First-principles data

compound & space group & case & functional & remark & result \\
\hline
Cu2MgGeTe4 & I-42m, No. 121 & - & PBEsol & - & density ρ 5.465 g/cm3; average nearest-neighbour interatomic distance 2.589 angstrom; a-axis lattice constant 6.137 angstrom; lattice constant c 11.85 angstrom; average nearest-neighbor distance at the 4-coordinate Ge site 2.635 angstrom \\
Pd5Mn & Cmmm & - & HSE06 & - & frequency of the lowest Γ-point optical mode (negative values denote imaginary frequencies) 119.0 cm⁻¹ \\
Zn3CdS3Te & Cm, No. 8 & ε_[100] = +1.5%, uniaxial & r2SCAN & without LO-TO splitting & highest Γ-point phonon frequency 302 cm⁻¹ \\
Ba2CuO2F2 & I4/mmm & +5.4% shear strain between [110] and [001] & r2SCAN+D3(BJ) & - & computed band gap 0.00 eV \\